{"compound": "MnP", "system": "(100) film, about 8 Å thick", "method": "PBE", "lattice parameter along the a axis [Å]": 3.159, "b-axis lattice constant [Å]": 5.844, "mean NN distance [Å]": 2.294, "vertical distance between the top and bottom atoms [Å]": 7.247}
{"compound": "tantalum nitride", "system": "thin (11-20)-oriented layer, about 7 Å thick", "method": "LDA", "lattice parameter along the a axis [Å]": 2.848, "b-axis lattice constant [Å]": 5.029, "mean NN distance [Å]": 2.121, "vertical distance between the top and bottom atoms [Å]": 5.668}
{"compound": "ordered Si0.5Ge0.3Sn0.2", "space_group": "R3m, No. 160", "method": "r²SCAN", "lattice parameter along the a axis [Å]": 4.057, "cell parameter along the c axis [Å]": 49.76}
{"compound": "Ge2 Sc2 Te5", "space_group": "P-3m1, No. 164", "system": "tellurium-site iodine (I_Te) (next to 6 Ge), 1 in 20", "method": "rev-vdW-DF2", "lattice parameter along the a axis [Å]": 4.173, "average distance from the dopant site to its 6 nearest neighbors [Å]": 3.109, "volume change per atom [%]": 0.746}